Computed values

At the r2SCAN meta-GGA level, a (0001) slab of 2H-NaTaS₂ (another cut) (remark: may be polar) shows a surface energy σ of 1.09 J/m^2.

At the r2SCAN meta-GGA level, a (10-12) slab of cobalt vanadium nitride (CoV₃N₄) in P6₃/mmc, #194 shows a surface energy σ of 2.63 J/m^2.

According to DFT (PBEsol), the (0001) surface of Ni2Ga2Al in P-3m1 (no spin) has a surface energy σ of 1.64 J/m^2.

According to r2SCAN meta-GGA, a (310) slab of RbKTa₂Te₂O₁₂ in C222₁, #20 (remark: perhaps lowered by a distortion) has a surface energy σ of 1.19 J/m^2.